{"compound": "cubic MgCdGa4O8", "space_group": "F-43m", "method": "HSE", "calculated band gap E_g [eV]": 4.07}
{"compound": "monoclinic Rb2BaThSe4", "space_group": "P2/m", "method": "TASK", "calculated band gap E_g [eV]": 3.38}
{"compound": "orthorhombic BaTeBr", "space_group": "Immm", "method": "HSE", "calculated band gap E_g [eV]": 1.13}
{"compound": "CoNb", "space_group": "P4/mmm", "method": "r²SCAN", "calculated band gap E_g [eV]": 0.00}
{"compound": "tetragonal ZrCuSiP", "space_group": "P4/nmm", "method": "HISS+SOC", "calculated band gap E_g [eV]": 0.00}
{"compound": "orthorhombic RbKAuAs", "space_group": "Ama2", "method": "DFT-LDA", "calculated band gap E_g [eV]": 0.92}
{"compound": "orthorhombic BeCd3Se2Te2", "space_group": "Cmm2", "method": "GGA-PBEsol", "calculated band gap E_g [eV]": 0.89}
{"compound": "NiAs-type NbS", "space_group": "P63/mmc", "system": "-3% biaxial strain in the (10-10) plane", "method": "DFT-LDA", "calculated band gap E_g [eV]": 0.00}
{"compound": "orthorhombic LaPt", "space_group": "Cmcm", "experiment": "band gap = 0 eV (a metal, no gap)", "method": "HISS", "calculated band gap E_g [eV]": 0.00}
{"compound": "rhombohedral ScInS2", "space_group": "R-3m", "method": "rSCAN", "calculated band gap E_g [eV]": 0.61}
{"compound": "tetragonal NaLiIn2Te4", "space_group": "I-4", "method": "GGA-PBEsol", "calculated band gap E_g [eV]": 1.38}
{"compound": "Zn2SnSiSb4", "space_group": "I-4", "method": "MS-B86bl", "calculated band gap E_g [eV]": 0.26}